Relaxed structures from a DFT study of interstitial O at the threading edge (a-type) dislocation in AlN (P63mc)

They can include metastable forms and reference structures, such as a clean host or a free molecule. Learned potentials proposed many of the starting structures, and made any amorphous part.

The defect in the perfect supercell (Al336N336O, charge +3, net moment 2.8 μB), relaxed in r2SCAN:
673
Lattice="17.088 -18.8346 0 20.1949 18.8346 0 0 0 9.9566" pbc="T T T"
Al 30.874 1.97 0.113
Al 34.374 1.971 0.114
N 32.624 -0.882 1.835
N 17.096 -17.036 1.887
N 15.545 -14.33 1.896
N 18.646 -14.345 1.89
N 21.75 -14.349 1.885
N 20.199 -11.656 1.886
N 23.303 -11.66 1.883
N 10.872 -11.648 1.892
N 13.986 -11.648 1.893
N 17.096 -11.647 1.89
N 9.319 -8.961 1.887
N 12.429 -8.961 1.888
N 15.539 -8.961 1.888
N 18.647 -8.962 1.886
N 21.751 -8.967 1.883
N 24.857 -8.972 1.88
N 7.766 -6.274 1.885
N 10.874 -6.273 1.886
N 13.983 -6.273 1.886
N 17.091 -6.274 1.885
N 20.199 -6.275 1.883
N 23.305 -6.279 1.88
N 26.41 -6.282 1.876
N 29.515 -6.291 1.873
N 6.213 -3.585 1.883
N 9.32 -3.585 1.884
N 12.429 -3.585 1.885
N 15.537 -3.585 1.884
N 18.645 -3.586 1.883
N 21.752 -3.587 1.881
N 24.858 -3.589 1.879
N 27.965 -3.592 1.873
N 31.07 -3.602 1.864
N 1.553 -0.895 1.883
N 4.659 -0.896 1.883
N 7.767 -0.896 1.883
N 10.874 -0.897 1.883
N 13.982 -0.897 1.883
N 17.09 -0.897 1.882
N 20.198 -0.897 1.881
N 23.305 -0.898 1.881
N 26.411 -0.897 1.881
N 29.514 -0.893 1.873
N 35.734 -0.892 1.874
N 3.109 1.796 1.885
N 6.214 1.794 1.884
N 9.321 1.792 1.883
N 12.428 1.791 1.882
N 15.536 1.791 1.881
N 18.644 1.791 1.881
N 21.75 1.792 1.881
N 24.855 1.794 1.883
N 27.957 1.798 1.885
N 7.768 4.482 1.883
N 10.874 4.48 1.881
N 13.982 4.479 1.88
N 17.09 4.479 1.88
N 20.197 4.48 1.881
N 23.303 4.483 1.883
N 26.407 4.488 1.888
N 29.507 4.504 1.895
N 32.624 4.498 1.899
N 9.321 7.17 1.881
N 12.428 7.168 1.879
N 15.536 7.167 1.878
N 18.643 7.168 1.879
N 21.75 7.171 1.881
N 24.854 7.177 1.884
N 27.957 7.187 1.888
N 10.874 9.857 1.877
N 13.981 9.855 1.875
N 17.089 9.855 1.875
N 20.197 9.858 1.878
N 23.301 9.865 1.881
N 26.406 9.872 1.885
N 15.535 12.542 1.87
N 18.643 12.545 1.874
N 21.748 12.554 1.878
N 24.854 12.559 1.882
N 17.089 15.233 1.865
N 20.194 15.244 1.875
N 23.301 15.248 1.881
N 31.032 1.83 1.97
N 34.215 1.83 1.97
Al 31.049 -1.81 2.447
Al 34.199 -1.81 2.448
Al 13.992 -15.193 2.518
Al 17.097 -15.239 2.483
Al 20.199 -15.245 2.476
Al 21.751 -12.556 2.473
Al 12.429 -12.532 2.485
Al 15.544 -12.533 2.486
Al 18.647 -12.55 2.478
Al 10.874 -9.852 2.478
Al 13.984 -9.852 2.479
Al 17.094 -9.854 2.477
Al 20.199 -9.863 2.473
Al 23.304 -9.867 2.47
Al 26.409 -9.871 2.467
Al 9.32 -7.168 2.474
Al 12.429 -7.167 2.475
Al 15.538 -7.168 2.475
Al 18.646 -7.17 2.473
Al 21.752 -7.174 2.47
Al 24.857 -7.178 2.467
Al 27.961 -7.184 2.465
Al 4.659 -4.482 2.47
Al 7.766 -4.48 2.472
Al 10.875 -4.48 2.473
Al 13.983 -4.48 2.473
Al 17.091 -4.481 2.472
Al 20.199 -4.482 2.47
Al 23.305 -4.485 2.468
Al 26.409 -4.49 2.465
Al 29.51 -4.5 2.462
Al 3.108 -1.794 2.471
Al 6.213 -1.792 2.472
Al 9.32 -1.791 2.472
Al 12.429 -1.792 2.472
Al 15.537 -1.792 2.471
Al 18.645 -1.793 2.47
Al 21.752 -1.794 2.47
Al 24.856 -1.796 2.469
Al 27.957 -1.802 2.466
Al 1.563 0.897 2.477
Al 4.662 0.897 2.473
Al 7.767 0.897 2.472
Al 10.875 0.897 2.471
Al 13.983 0.896 2.47
Al 17.091 0.896 2.47
Al 20.198 0.896 2.47
Al 23.302 0.895 2.471
Al 26.402 0.895 2.475
Al 29.483 0.887 2.502
Al 32.624 0.919 2.47
Al 35.765 0.888 2.503
Al 6.215 3.587 2.473
Al 9.321 3.586 2.47
Al 12.429 3.585 2.469
Al 15.536 3.584 2.469
Al 18.644 3.584 2.469
Al 21.751 3.585 2.47
Al 24.855 3.588 2.474
Al 27.956 3.595 2.482
Al 31.061 3.641 2.518
Al 7.768 6.276 2.47
Al 10.875 6.274 2.468
Al 13.982 6.273 2.467
Al 17.09 6.273 2.467
Al 20.197 6.274 2.468
Al 23.303 6.277 2.471
Al 26.407 6.284 2.476
Al 29.509 6.301 2.485
Al 12.428 8.961 2.465
Al 15.536 8.96 2.465
Al 18.644 8.962 2.466
Al 21.751 8.965 2.468
Al 24.855 8.971 2.472
Al 27.96 8.98 2.476
Al 13.981 11.647 2.462
Al 17.09 11.647 2.463
Al 20.199 11.651 2.466
Al 23.302 11.659 2.469
Al 26.407 11.665 2.472
Al 15.535 14.332 2.458
Al 18.649 14.336 2.463
Al 21.75 14.347 2.467
Al 20.202 17.034 2.468
N 31.055 -1.815 4.332
N 34.193 -1.815 4.333
N 13.983 -15.222 4.401
N 17.088 -15.246 4.383
N 20.195 -15.247 4.376
N 18.643 -12.554 4.378
N 21.749 -12.557 4.374
N 12.429 -12.545 4.385
N 15.539 -12.545 4.384
N 10.875 -9.856 4.378
N 13.983 -9.856 4.378
N 17.091 -9.858 4.377
N 20.197 -9.864 4.374
N 23.302 -9.867 4.371
N 26.407 -9.871 4.368
N 9.321 -7.169 4.375
N 12.429 -7.168 4.376
N 15.537 -7.169 4.375
N 18.644 -7.17 4.374
N 21.75 -7.175 4.372
N 24.855 -7.178 4.368
N 27.959 -7.184 4.364
N 4.66 -4.483 4.371
N 7.767 -4.481 4.373
N 10.875 -4.48 4.374
N 13.983 -4.48 4.374
N 17.09 -4.481 4.373
N 20.198 -4.482 4.372
N 23.304 -4.485 4.369
N 26.409 -4.489 4.365
N 29.51 -4.499 4.359
N 3.106 -1.794 4.371
N 6.213 -1.793 4.372
N 9.32 -1.792 4.373
N 12.428 -1.792 4.373
N 15.536 -1.792 4.372
N 18.644 -1.793 4.371
N 21.751 -1.794 4.37
N 24.858 -1.795 4.369
N 27.964 -1.799 4.367
N 1.555 0.897 4.377
N 4.66 0.897 4.373
N 7.767 0.897 4.373
N 10.874 0.897 4.372
N 13.982 0.896 4.371
N 17.09 0.896 4.371
N 20.198 0.896 4.37
N 23.304 0.896 4.371
N 26.41 0.896 4.375
N 29.503 0.889 4.388
N 32.624 0.886 4.395
N 35.744 0.89 4.389
N 6.213 3.586 4.373
N 9.32 3.585 4.372
N 12.428 3.585 4.37
N 15.536 3.584 4.37
N 18.644 3.585 4.37
N 21.751 3.585 4.371
N 24.858 3.587 4.374
N 27.965 3.588 4.381
N 31.07 3.612 4.401
N 7.766 6.275 4.371
N 10.874 6.274 4.369
N 13.982 6.273 4.368
N 17.09 6.273 4.368
N 20.198 6.274 4.369
N 23.305 6.276 4.372
N 26.41 6.28 4.376
N 29.514 6.289 4.383
N 12.427 8.961 4.366
N 15.536 8.961 4.365
N 18.644 8.962 4.366
N 21.752 8.964 4.369
N 24.857 8.969 4.372
N 27.962 8.976 4.376
N 13.981 11.649 4.361
N 17.091 11.649 4.362
N 20.2 11.651 4.365
N 23.304 11.658 4.37
N 26.409 11.663 4.373
N 15.536 14.337 4.355
N 18.649 14.337 4.36
N 21.75 14.347 4.367
N 20.196 17.037 4.369
Al 31.065 -3.613 4.94
Al 32.624 -0.96 4.884
Al 31.044 1.812 4.935
Al 34.203 1.813 4.936
Al 15.536 12.54 4.949
Al 17.094 15.222 4.941
Al 17.1 -17.037 4.977
Al 21.75 -14.35 4.963
Al 15.548 -14.332 4.98
Al 18.646 -14.346 4.968
Al 20.198 -11.657 4.964
Al 23.303 -11.661 4.96
Al 10.873 -11.646 4.971
Al 13.985 -11.646 4.971
Al 17.095 -11.649 4.968
Al 9.32 -8.961 4.965
Al 12.429 -8.96 4.966
Al 15.538 -8.961 4.966
Al 18.646 -8.963 4.963
Al 21.751 -8.968 4.96
Al 24.856 -8.972 4.957
Al 7.767 -6.274 4.962
Al 10.875 -6.273 4.963
Al 13.983 -6.273 4.963
Al 17.091 -6.274 4.962
Al 20.199 -6.276 4.96
Al 23.305 -6.279 4.957
Al 26.41 -6.283 4.954
Al 29.514 -6.293 4.95
Al 6.213 -3.586 4.96
Al 9.321 -3.585 4.961
Al 12.429 -3.585 4.962
Al 15.537 -3.585 4.961
Al 18.645 -3.586 4.96
Al 21.752 -3.587 4.958
Al 24.857 -3.59 4.956
Al 27.961 -3.596 4.953
Al 1.555 -0.899 4.961
Al 4.66 -0.897 4.961
Al 7.767 -0.896 4.961
Al 10.875 -0.896 4.961
Al 13.983 -0.897 4.96
Al 17.091 -0.897 4.96
Al 20.199 -0.897 4.959
Al 23.305 -0.898 4.959
Al 26.409 -0.9 4.959
Al 29.513 -0.909 4.959
Al 35.735 -0.908 4.96
Al 3.111 1.795 4.964
Al 6.214 1.793 4.962
Al 9.321 1.792 4.96
Al 12.429 1.792 4.959
Al 15.537 1.792 4.959
Al 18.645 1.792 4.959
Al 21.751 1.792 4.959
Al 24.854 1.793 4.962
Al 27.952 1.796 4.976
Al 7.767 4.482 4.96
Al 10.875 4.481 4.959
Al 13.982 4.48 4.958
Al 17.09 4.48 4.957
Al 20.198 4.481 4.958
Al 23.304 4.483 4.96
Al 26.407 4.488 4.965
Al 29.505 4.502 4.979
Al 32.624 4.508 4.991
Al 9.321 7.17 4.958
Al 12.428 7.169 4.956
Al 15.536 7.168 4.955
Al 18.644 7.169 4.956
Al 21.751 7.171 4.958
Al 24.856 7.176 4.962
Al 27.958 7.185 4.966
Al 10.874 9.858 4.954
Al 13.982 9.855 4.953
Al 17.09 9.856 4.953
Al 20.198 9.858 4.955
Al 23.303 9.865 4.958
Al 26.408 9.871 4.962
Al 18.646 12.542 4.951
Al 21.75 12.553 4.956
Al 24.855 12.558 4.959
Al 20.198 15.239 4.955
Al 23.302 15.246 4.958
N 29.513 -6.297 6.849
N 31.063 -3.622 6.839
N 32.624 -1.001 6.754
N 31.074 1.797 6.849
N 34.174 1.798 6.85
N 15.535 12.535 6.848
N 18.646 12.538 6.85
N 17.096 15.213 6.84
N 17.083 -17.04 6.877
N 15.54 -14.342 6.875
N 18.643 -14.347 6.868
N 21.749 -14.35 6.863
N 10.875 -11.651 6.87
N 13.983 -11.65 6.871
N 17.094 -11.651 6.866
N 20.198 -11.657 6.864
N 23.303 -11.661 6.862
N 9.32 -8.962 6.865
N 12.429 -8.961 6.866
N 15.538 -8.962 6.866
N 18.646 -8.963 6.864
N 21.751 -8.968 6.862
N 24.856 -8.972 6.859
N 7.766 -6.274 6.863
N 10.874 -6.273 6.864
N 13.983 -6.273 6.864
N 17.091 -6.274 6.863
N 20.199 -6.276 6.861
N 23.304 -6.279 6.859
N 26.409 -6.283 6.855
N 6.213 -3.585 6.861
N 9.32 -3.585 6.863
N 12.428 -3.585 6.863
N 15.537 -3.585 6.862
N 18.645 -3.586 6.861
N 21.752 -3.587 6.859
N 24.858 -3.589 6.856
N 27.963 -3.593 6.853
N 1.55 -0.897 6.861
N 4.658 -0.896 6.861
N 7.766 -0.896 6.862
N 10.874 -0.897 6.862
N 13.982 -0.897 6.861
N 17.09 -0.897 6.861
N 20.198 -0.898 6.86
N 23.306 -0.898 6.859
N 26.414 -0.899 6.858
N 29.525 -0.902 6.863
N 35.722 -0.901 6.864
N 3.106 1.795 6.864
N 6.213 1.793 6.862
N 9.32 1.792 6.861
N 12.428 1.791 6.86
N 15.536 1.791 6.86
N 18.644 1.791 6.86
N 21.752 1.792 6.86
N 24.859 1.793 6.862
N 27.97 1.794 6.876
N 7.767 4.482 6.861
N 10.874 4.48 6.86
N 13.982 4.479 6.859
N 17.09 4.479 6.859
N 20.197 4.48 6.859
N 23.304 4.482 6.861
N 26.41 4.486 6.866
N 29.513 4.492 6.874
N 32.624 4.494 6.888
N 9.32 7.169 6.859
N 12.428 7.167 6.857
N 15.536 7.166 6.856
N 18.644 7.167 6.857
N 21.75 7.17 6.859
N 24.855 7.176 6.862
N 27.959 7.183 6.865
N 10.873 9.855 6.855
N 13.981 9.852 6.853
N 17.09 9.853 6.853
N 20.198 9.856 6.856
N 23.302 9.865 6.86
N 26.407 9.87 6.862
N 21.749 12.553 6.857
N 24.854 12.559 6.86
N 20.195 15.243 6.855
N 23.301 15.248 6.859
Al 32.624 0.816 7.112
Al 23.303 -9.867 7.448
Al 26.408 -9.872 7.446
Al 21.752 -7.174 7.448
Al 24.856 -7.178 7.445
Al 27.959 -7.188 7.442
Al 4.66 -4.483 7.448
Al 20.199 -4.482 7.449
Al 23.305 -4.485 7.446
Al 26.408 -4.49 7.443
Al 29.507 -4.509 7.435
Al 3.107 -1.794 7.449
Al 6.213 -1.792 7.45
Al 9.32 -1.791 7.45
Al 12.429 -1.792 7.45
Al 15.537 -1.792 7.449
Al 18.645 -1.793 7.449
Al 21.753 -1.794 7.448
Al 24.858 -1.797 7.447
Al 27.961 -1.802 7.445
Al 31.061 -1.839 7.417
Al 34.187 -1.838 7.418
Al 7.767 0.897 7.45
Al 10.875 0.897 7.449
Al 13.983 0.896 7.449
Al 17.091 0.896 7.448
Al 20.198 0.896 7.448
Al 23.305 0.895 7.448
Al 26.408 0.893 7.449
Al 9.321 3.585 7.449
Al 12.428 3.584 7.448
Al 15.536 3.584 7.447
Al 18.644 3.584 7.447
Al 21.751 3.585 7.448
Al 7.767 6.275 7.448
Al 10.874 6.273 7.446
Al 13.982 6.272 7.445
Al 17.09 6.272 7.445
Al 20.198 6.273 7.446
Al 23.304 6.276 7.449
Al 12.427 8.96 7.443
Al 15.536 8.959 7.442
Al 18.645 8.96 7.444
Al 21.752 8.964 7.446
Al 24.856 8.97 7.449
Al 13.98 11.644 7.439
Al 17.092 11.644 7.439
Al 20.2 11.648 7.443
Al 23.303 11.659 7.447
Al 26.408 11.664 7.45
Al 15.535 14.323 7.43
Al 18.652 14.326 7.436
Al 21.751 14.346 7.445
Al 20.198 17.034 7.447
Al 13.986 -15.233 7.458
Al 17.093 -15.24 7.46
Al 20.197 -15.246 7.454
Al 18.645 -12.551 7.455
Al 21.75 -12.556 7.451
Al 12.429 -12.537 7.465
Al 15.541 -12.54 7.457
Al 10.875 -9.854 7.456
Al 13.984 -9.854 7.456
Al 17.093 -9.856 7.454
Al 20.198 -9.863 7.451
Al 9.321 -7.169 7.452
Al 12.429 -7.168 7.453
Al 15.538 -7.168 7.453
Al 18.646 -7.17 7.451
Al 7.767 -4.481 7.45
Al 10.875 -4.48 7.451
Al 13.983 -4.48 7.451
Al 17.091 -4.481 7.45
Al 1.557 0.895 7.452
Al 4.661 0.897 7.451
Al 29.524 0.894 7.452
Al 35.723 0.895 7.454
Al 6.214 3.587 7.451
Al 24.856 3.587 7.451
Al 27.96 3.593 7.459
Al 31.067 3.601 7.458
Al 26.408 6.282 7.453
Al 29.513 6.294 7.455
Al 27.961 8.978 7.452
O 32.624 0.328 8.885
N 23.302 -9.867 9.35
N 26.406 -9.874 9.347
N 21.75 -7.174 9.35
N 24.854 -7.179 9.346
N 27.955 -7.191 9.342
N 4.661 -4.483 9.349
N 20.198 -4.482 9.35
N 23.303 -4.485 9.347
N 26.407 -4.489 9.344
N 29.496 -4.519 9.334
N 31.036 -1.874 9.33
N 34.211 -1.874 9.33
N 3.107 -1.794 9.349
N 18.644 -1.792 9.35
N 21.751 -1.794 9.348
N 24.858 -1.796 9.347
N 27.965 -1.796 9.345
N 13.982 0.896 9.35
N 17.09 0.896 9.349
N 20.197 0.896 9.349
N 23.303 0.895 9.348
N 26.405 0.892 9.349
N 9.32 3.585 9.35
N 12.428 3.584 9.349
N 15.536 3.584 9.348
N 18.644 3.584 9.348
N 21.751 3.585 9.349
N 7.766 6.274 9.35
N 10.873 6.273 9.348
N 13.981 6.272 9.346
N 17.09 6.272 9.346
N 20.198 6.273 9.348
N 23.304 6.275 9.35
N 12.426 8.959 9.344
N 15.536 8.959 9.343
N 18.645 8.96 9.345
N 21.753 8.962 9.347
N 13.978 11.643 9.34
N 17.093 11.644 9.34
N 20.204 11.645 9.343
N 23.304 11.658 9.348
N 15.536 14.323 9.334
N 18.663 14.316 9.335
N 21.752 14.347 9.345
N 20.195 17.04 9.347
N 14.018 -15.162 9.364
N 17.093 -15.239 9.363
N 20.197 -15.247 9.354
N 18.645 -12.55 9.356
N 21.749 -12.557 9.352
N 12.429 -12.527 9.363
N 15.548 -12.516 9.356
N 20.197 -9.862 9.352
N 10.874 -9.849 9.356
N 13.984 -9.848 9.356
N 17.095 -9.849 9.354
N 9.321 -7.166 9.353
N 12.429 -7.165 9.354
N 15.537 -7.165 9.353
N 18.645 -7.168 9.352
N 7.767 -4.48 9.351
N 10.875 -4.479 9.352
N 13.983 -4.479 9.352
N 17.091 -4.48 9.351
N 6.213 -1.792 9.35
N 9.321 -1.791 9.351
N 12.428 -1.791 9.351
N 15.536 -1.792 9.351
N 1.56 0.894 9.351
N 4.662 0.896 9.351
N 7.767 0.897 9.351
N 10.874 0.897 9.35
N 29.526 0.908 9.364
N 35.722 0.909 9.365
N 6.214 3.586 9.351
N 24.856 3.586 9.351
N 27.96 3.594 9.361
N 31.035 3.672 9.363
N 26.408 6.283 9.354
N 29.505 6.318 9.355
N 24.856 8.97 9.351
N 27.958 8.985 9.353
N 26.408 11.666 9.351
N 32.624 1.424 9.712
Al 17.119 -17.037 9.944
Al 18.653 -14.342 9.947
Al 21.751 -14.35 9.941
Al 20.2 -11.655 9.942
Al 23.303 -11.661 9.939
Al 10.871 -11.635 9.949
Al 13.987 -11.635 9.949
Al 17.104 -11.635 9.946
Al 9.319 -8.957 9.943
Al 12.429 -8.956 9.944
Al 15.54 -8.957 9.943
Al 18.649 -8.959 9.942
Al 21.752 -8.967 9.939
Al 24.856 -8.972 9.935
Al 7.767 -6.272 9.94
Al 10.875 -6.271 9.941
Al 13.984 -6.271 9.941
Al 17.092 -6.272 9.94
Al 20.199 -6.274 9.938
Al 23.304 -6.279 9.936
Al 26.408 -6.284 9.932
Al 29.507 -6.306 9.93
Al 31.045 -3.661 9.924
Al 6.213 -3.585 9.939
Al 9.321 -3.584 9.939
Al 12.429 -3.584 9.94
Al 15.537 -3.584 9.939
Al 18.645 -3.585 9.938
Al 21.752 -3.587 9.937
Al 24.856 -3.59 9.935
Al 27.959 -3.597 9.93
Al 32.623 -1.175 9.94
Al 1.557 -0.901 9.94
Al 4.661 -0.897 9.939
Al 7.767 -0.896 9.939
Al 10.875 -0.896 9.939
Al 13.983 -0.896 9.938
Al 17.091 -0.897 9.938
Al 20.199 -0.897 9.937
Al 23.304 -0.898 9.937
Al 26.407 -0.902 9.938
Al 29.515 -0.908 9.934
Al 35.732 -0.907 9.935
Al 3.114 1.794 9.942
Al 6.215 1.793 9.94
Al 9.321 1.792 9.938
Al 12.429 1.792 9.938
Al 15.537 1.792 9.937
Al 18.644 1.791 9.937
Al 21.75 1.792 9.937
Al 24.851 1.793 9.94
Al 27.933 1.797 9.943
Al 7.767 4.481 9.939
Al 10.875 4.48 9.937
Al 13.982 4.48 9.936
Al 17.09 4.48 9.936
Al 20.198 4.48 9.936
Al 23.302 4.483 9.939
Al 26.4 4.491 9.945
Al 9.32 7.169 9.936
Al 12.428 7.168 9.934
Al 15.536 7.167 9.934
Al 18.644 7.168 9.934
Al 21.751 7.17 9.937
Al 24.853 7.178 9.94
Al 27.95 7.199 9.945
Al 10.872 9.854 9.933
Al 13.981 9.852 9.931
Al 17.091 9.852 9.932
Al 20.2 9.855 9.934
Al 23.303 9.865 9.937
Al 26.405 9.875 9.94
Al 15.536 12.528 9.927
Al 18.652 12.53 9.931
Al 21.751 12.552 9.934
Al 24.855 12.559 9.938
Al 17.114 15.174 9.925
Al 20.201 15.239 9.931
Al 23.303 15.246 9.937
Al 15.575 -14.284 9.953
Al 29.478 4.55 9.952
Al 32.624 4.529 9.955
